DFT results

amorphous InGaZnO4 with 6.9 OH per nm², band of the O-H stretch of weakly hydrogen-bonded OH bonded to Ga and In (one mode per cell) at the reacting site after the step O-Si(SiCl3)Cl2* + H2O → O-Si(SiCl3)Cl(OH)* + HCl (earlier: Si2Cl6 binds at O-H and loses Cl as HCl; SiCl3 = trichlorosilyl), 1.2 nm² cell by r²SCAN+rVV10 (remark: not checked against measurements; one small patch, and a learned potential made the glass; the product may have lower forms) -> surface-normal component of the infrared intensity per cell 32 km/mol
bare Mo(110), band of the symmetric Mo-N stretch of N bonded to two C and two Mo (mixed with the motion of the slab's own bonds; one mode per cell) at the reacting site before the step NMe2* + H* → HNMe2 (earlier: HNMe2 dissociates at a bond to H), 1.1 nm² cell by rev-vdW-DF2 (remark: not checked against measurements) -> surface-normal component of the infrared intensity per cell 1.7 km/mol